DFT results

compound & space group & method & magnetic moment per atom [Bohr magnetons per atom] \\
\hline
C26H24Cl2N8NiO10S2 & P-1 & r²SCAN+rVV10 & 0.0 \\
Fe$_{2}$UGe$_{2}$ & I4/mmm, No. 139 & r2SCAN & 0.5 \\
monoclinic Hf$_{3}$Ag$_{2}$In$_{2}$ & #12 & r2SCAN & 0.0 \\
AgO$_6$RhTe & P$\bar{3}$1c & r2SCAN & 0.0 \\
trigonal Ba$_{3}$SrFe$_{2}$O$_{9}$ & #164 & r²SCAN+U & 0.0 \\
orthorhombic Ti$_{2}$Ni$_{5}$Rh & #55 & r2SCAN & 0.1 \\
trigonal SrPbMnCl$_{6}$ & #163 & r²SCAN+U+rVV10 & 0.0 \\
cubic nickel sulfarsenide (NiAsS) & #198 & r2SCAN & 0.1 \\
SrCuMgF6 & P-31c & r2SCAN & 0.1 \\
monoclinic NaGd$_{2}$RuO$_{6}$ & #14 & r2SCAN & 0.0 \\
Ni3Rh2 & I4/mmm & r2SCAN & 0.9 \\
monoclinic NiMnO$_{2}$F$_{2}$ & #13 & r²SCAN+U & 0.0 \\
TlNpVO6 & C2 & r²SCAN+U & 0.1 \\
tetragonal LiCeCd$_{6}$ & #123 & r2SCAN & 0.0 \\
Y2Mg3In & Fmmm & r2SCAN & 0.1 \\
TlMgPuBr6 & P-31c & r²SCAN+U & 0.6 \\